Calculated properties

## BaPbF4 (space group P4/nmm)
DFT (LDA) results
remark: doubtful
harmonic average of the effective mass of holes over crystal directions: 4.200 m_e

## Sr2AgGaO4 (space group P4/mmm)
DFT-PBEsol results
harmonic average of the effective mass of holes over crystal directions: 1.261 m_e

## ScAlN2 (space group R-3m), +3.6% biaxial strain in the (10-10) plane
DFT (LDA) results
harmonic average of the effective mass of holes over crystal directions: 0.466 m_e

## MgZn2Se3 (space group P3m1)
DFT (LDA) results
harmonic average of the effective mass of holes over crystal directions: 0.269 m_e
polycrystalline shear modulus in the Voigt-Reuss-Hill approximation: 23.68 GPa
Young's modulus E in the Hill approximation: 63.18 GPa
second-order elastic constant C11: 102.4 GPa
second-order elastic constant C12: 46.37 GPa

## InSbSeTe2, two-dimensional structure, ε_biax = +6% in plane
PW91 results
harmonic average of the effective mass of holes over crystal directions: 0.677 m_e

## Zn2SiMoO7 (space group Cm), on the lattice of Cd2SiMoO7
DFT-PBEsol results
remark: doubtful
harmonic average of the effective mass of holes over crystal directions: 2.950 m_e

## InScN2 (space group P3m1), +2% axial strain in the [1-100] direction
DFT-PBE results
remark: doubtful
harmonic average of the effective mass of holes over crystal directions: 0.613 m_e

## ScLaLuAlO6 (space group R3), with the lattice vectors of ScLaBiAlO6
DFT (LDA) results
harmonic average of the effective mass of holes over crystal directions: 1.065 m_e

## PbSiS4 (space group I-4)
DFT-PBEsol results
harmonic average of the effective mass of holes over crystal directions: 0.615 m_e

## Zn7S6Se (space group Imm2)
DFT (r2SCAN) results
harmonic average of the effective mass of holes over crystal directions: 0.456 m_e

## In2GeHfO7 (space group Cm)
DFT-PBEsol results
remark: doubtful
harmonic average of the effective mass of holes over crystal directions: 3.464 m_e

## Hf3ZrO8 (space group P1)
mBJ results
remark: doubtful: the differences between the cells may be largely numerical noise or rounding
harmonic average of the effective mass of holes over crystal directions: 2.683 m_e

## WMoS2Se2 (space group P-6m2)
DFT (r2SCAN) results
harmonic average of the effective mass of holes over crystal directions: 0.719 m_e

## Cs2SnBr3I3 (space group R3m), -2% biaxial strain in the (11-20) plane
DFT (r2SCAN) results
harmonic average of the effective mass of holes over crystal directions: 0.804 m_e
E(ε) − E(0): 2.524 meV atom⁻¹
half-trace of the in-plane stress tensor (compression negative): -0.457 GPa

## AgBiV4O12 (space group P-1)
DFT-PBE results
remark: doubtful
harmonic average of the effective mass of holes over crystal directions: 5.958 m_e

## Hf2ZrSiO8 (space group C222)
LAK results
remark: doubtful
harmonic average of the effective mass of holes over crystal directions: 3.003 m_e

## PbZrTa2Se8 (space group Cm)
DFT (r2SCAN) results
remark: doubtful: the gap is so narrow that the bands may be inverted
harmonic average of the effective mass of holes over crystal directions: 1.006 m_e

## Li2Cu2NCl (space group Immm), +0.5% isotropic strain within the (010) plane
DFT-PBEsol results
remark: doubtful
harmonic average of the effective mass of holes over crystal directions: 1.491 m_e

## GeSi2 (space group P-3m1), uniaxial ε_[1-100] = +2.4%, ε⊥ = 0
GFN1-xTB (tight binding) results
harmonic average of the effective mass of holes over crystal directions: 0.228 m_e
E(ε) − E(0): 5.502 meV atom⁻¹
applied uniaxial stress (σ > 0 for tension): 3.161 GPa

## ScInGa2O6 (space group R3), +1.5% isotropic strain within the (0001) plane
DFT (r2SCAN) results
remark: doubtful
harmonic average of the effective mass of holes over crystal directions: 2.336 m_e

## InGaO3 (space group R-3), +1.2% biaxial strain in the (0001) plane
DFT-PBE results
harmonic average of the effective mass of holes over crystal directions: 2.392 m_e

## BaSrHf2O6 (space group Fm-3m)
DFT (r2SCAN) results
remark: doubtful: the cell's symmetry or starting geometry may have kept it from a lower structure
harmonic average of the effective mass of holes over crystal directions: 1.293 m_e

## BTO (BaTiO3) (space group I4/m), (001) plane strained biaxially by +2%, remaining dimensions unchanged
DFT-PBE results
remark: doubtful
harmonic average of the effective mass of holes over crystal directions: 2.447 m_e

## HfSn3O8 (space group P-42m)
optB88-vdW results
remark: doubtful
harmonic average of the effective mass of holes over crystal directions: 1.369 m_e